First-principles data

- Ca3AlO (Pm-3m): DFT-PBEsol Poisson's ratio (Voigt–Reuss–Hill average) 0.293
- C40 VSi2 (P6422), (11-20) surface, 7.6 Å film: DFT-r2SCAN average nearest-neighbour interatomic distance 2.448 Å, vertical distance between the film's topmost and bottommost nuclei 6.757 Å, minimum distance between any two atoms 2.396 Å
- NbWMoS₆ (P3m1, trigonal), neutral antisite S on the W sublattice, 36-atom cell, from the pure elements: HSE06+D3(BJ) (remark: doubtful: it includes the strain energy of another functional's geometry) energy of formation 6.6 eV
- In₂Ga₂BAs₅ (R3m, rhombohedral), (112̄0) surface plane, 4.0 Å film: DFT (LDA) (remark: doubtful: it includes the strain energy of another functional's geometry) specific surface energy 0.5 J m-2